crystal, symmetry, functional, crystallographic density D_x [g/cc], energy above the lowest-energy combination of other phases [meV atom⁻¹], energy of cohesion [eV per atom]
tetragonal AlCuP₄, "P4₁, No. 76", r2SCAN+rVV10, 3.16, 25, 4.00